Calculated properties

Crystal  Space group  Method  Remark  Energy relative to the composition-weighted average of WPt2 and MoPt2 in their Immm forms [meV/atom]
Mo3WPt8  C2/m  TM  doubtful: it includes the strain energy of another functional's geometry  -0.910